{"formula": "Ti2CSi", "sg": "Pmmn", "xc": "DFT (PBE)", "theoretical density [g/cm³]": 4.236, "avg. NN distance rNN [Å]": 2.189, "lattice parameter along the a axis [Å]": 2.996, "lattice constant b [Å]": 4.824, "lattice constant c [Å]": 7.368, "average distance from the Ti site to its first coordination shell [Å]": 2.312}
{"formula": "Cu2AsF", "sg": "P-4m2", "xc": "PET-MAD-S 1.6 (machine-learned potential)", "remark": "without LO-TO splitting", "ω_max(Γ) [cm⁻¹]": 284}